Computed values

V_O defect in the interface region of a-SiO2 on a-InGaZnO4 (3.1 Å from interface 2 in a-InGaZnO4, coordinated by 1 Ga, 1 In and 1 Zn) was studied in HSE06 (remark: one site in one model; this method missed its lab check), where its isotropic part of the 115In hyperfine tensor at the atom with the largest spin, charge state +1 equals 3886.7 MHz.